{"formula": "Ir(OH)2F4 + H2O → Ir(OH)3F3 + HF (gas-phase protonolysis)", "xc": "transition-state theory with Eckart tunneling on ωB97M-V//ωB97X-D3(BJ)", "remark": "this method missed its lab check on rates; strong spin-orbit coupling is left out", "log10 of the per-collision reaction probability at 100 °C in the high-pressure limit": -22.3, "log10 of the per-collision reaction probability at 200 °C in the high-pressure limit": -18.4, "log10 of the per-collision reaction probability at 300 °C in the high-pressure limit": -15.8, "log10 of the per-collision reaction probability at 400 °C in the high-pressure limit": -13.9}
{"formula": "the gas-phase abstraction Cu(Me-amd) + NH2 → Cu(CH3NC(CH3)NCH2) + NH3", "case": "Me-amd: N,N'-dimethylacetamidinate", "xc": "transition-state theory with Eckart tunneling on ωB97M-V//ωB97X-D3(BJ)", "remark": "not checked against measurements; in ωB97M-V at 300 °C it's limited by collisions, so only an upper bound; overstated, as the saddle lies below the reactants; the pair may be trapped as a complex", "log10 of the per-collision reaction probability at 100 °C in the high-pressure limit": 0.0, "log10 of the per-collision reaction probability at 200 °C in the high-pressure limit": 0.0, "log10 of the per-collision reaction probability at 300 °C in the high-pressure limit": 0.0, "log10 of the per-collision reaction probability at 400 °C in the high-pressure limit": 0.0}